Simulation summary

ZrSe2 (space group R-3m, rhombohedral) / DFT-LDA / volume per atom: 24 Å3/atom
Ba2Cd (space group I4/mmm, tetragonal) / DFT (PBEsol) / enthalpy of formation: -0.2 eV atom⁻¹
Mn2Pd4SiGe (space group Amm2, orthorhombic), 1 + 1 superlattice / MACE-MPA-0 (machine-learned potential) / bulk modulus K: 125 GPa
Ag2BiSb (space group Pma2, orthorhombic), 2 + 2 superlattice / DFT (PBEsol) / volume per atom: 23 Å3/atom